At the r2SCAN with spin–orbit coupling level, CrKSe2 (space group R-3m, no. 166) shows a μ_orb of Se (spins ∥ c) of 0.006 μB and an orbital magnetic moment of selenium with spins along the a axis of 0.005 μB.
According to r²SCAN, Pt6LaCa5 (space group Cmmm, no. 65) has an EFG asymmetry (La) of 0.14.